formula  symmetry  system  theory  remark  ⁹¹Zr dipolar hyperfine term T (A∥ = a_iso + 2T) [MHz]
monoclinic zirconia  P2₁/c  nearest-neighbor N_O–N_O pair, charge -1, spin 1/2, on the O site with 4 Zr at a mean 2.21 Å and the O site with 4 Zr at a mean 2.21 Å, about Ci symmetry, nucleus: Zr with 5 O at 2.07 to 2.30 Å and 2 N at 2.12 to 2.26 Å, 2.12 Å from the atom with the most spin, mean of 2 alike  DD-PBE0 on HSE06 geometries  this charge is never the stable one; the isotropic part lacks core polarization  -3.09
HfZrO4  Pc  Sc on Hf's site next to W on Hf's site, polar orthorhombic phase, Hf and Zr in alternate (001) planes, charge 0, spin 1/2, about C1 symmetry, nucleus: Zr with 7 O at 2.03 to 2.27 Å, 3.41 Å from the atom with the most spin  DD-PBE0 on HSE06 geometries  hardly checked against measurements for such a metal; the isotropic part lacks core polarization  -0.75